- Hf2TiPt9 (space group P4/mmm), neutral Ti-on-Hf antisite, 24-atom cell: r²SCAN average outward displacement of the defect's nearest neighbors -0.022 Å, max. displacement of host atoms 0.034 Å
- K3Ag2F7 (space group Ccce), neutral Ag vacancy, 24-atom supercell: PBEsol average outward displacement of the defect's nearest neighbors 0.182 Å, max. displacement of host atoms 0.300 Å
- In5N2PAs2 (space group Imm2), neutral In vacancy (next to 2 As and 2 P), 30-atom supercell: r²SCAN average outward displacement of the defect's nearest neighbors -0.460 Å, max. displacement of host atoms 0.542 Å
- ordered Si0.5Ge0.375Sn0.125 (space group Cmm2), neutral Si vacancy (next to 2 Ge and 2 Si), 32-atom supercell: r²SCAN average outward displacement of the defect's nearest neighbors -0.240 Å, max. displacement of host atoms 0.500 Å
- AgCu2Al4 (space group R-3m), neutral Cu vacancy, 28-atom cell: r²SCAN average outward displacement of the defect's nearest neighbors -0.027 Å, max. displacement of host atoms 0.070 Å
- Mg2ScPd3 (space group P4/mmm), neutral Pd on the Mg site, 24-atom supercell: r²SCAN average outward displacement of the defect's nearest neighbors -0.001 Å, max. displacement of host atoms 0.206 Å
- CoPtNi6 (space group P-6m2), neutral Pt on the Ni site (site 1 of 2), 24-atom supercell: PBEsol average outward displacement of the defect's nearest neighbors 0.042 Å, max. displacement of host atoms 0.065 Å
- TiTaIr2Co4 (space group Pmm2), neutral Ta-on-Ir antisite (next to 6 Co, 2 Ir, 2 Ta and 2 Ti), 32-atom cell: PBEsol average outward displacement of the defect's nearest neighbors 0.032 Å, max. displacement of host atoms 0.138 Å
- Al4GaP3As2 (space group Cm), neutral As-on-P antisite (site 1 of 3), 30-atom cell: r²SCAN average outward displacement of the defect's nearest neighbors 0.058 Å, max. displacement of host atoms 0.060 Å
- Y6ZnGeN8 (space group P-42m), neutral N vacancy (next to 3 Y and 1 Zn), 32-atom supercell: r²SCAN average outward displacement of the defect's nearest neighbors 0.093 Å, max. displacement of host atoms 0.255 Å
- InTaO4 (space group Cmmm), neutral Ta vacancy, 24-atom supercell: PBEsol average outward displacement of the defect's nearest neighbors 0.199 Å, max. displacement of host atoms 0.450 Å
- PtPd12Bi3 (space group P4/mmm), neutral Pt on the Pd site (site 2 of 5), 32-atom supercell: r²SCAN average outward displacement of the defect's nearest neighbors 0.000 Å, max. displacement of host atoms 0.018 Å
- Zn3GeTe2F6 (space group C2), neutral F vacancy (site 3 of 3), 36-atom supercell: HSE06 average outward displacement of the defect's nearest neighbors -0.017 Å, max. displacement of host atoms 0.121 Å
- HfZr4NbN6 (space group P3m1), neutral Zr vacancy (site 2 of 4), 36-atom supercell: r²SCAN average outward displacement of the defect's nearest neighbors 0.072 Å, max. displacement of host atoms 0.086 Å
- Cd5HgTe6 (space group R3), neutral Cd vacancy (site 1 of 3), 24-atom supercell: r²SCAN average outward displacement of the defect's nearest neighbors -0.195 Å, max. displacement of host atoms 0.234 Å
- Sc3Ru3Ge2Si (space group P-62m), neutral Sc vacancy, 27-atom cell: r²SCAN average outward displacement of the defect's nearest neighbors -0.102 Å, max. displacement of host atoms 0.324 Å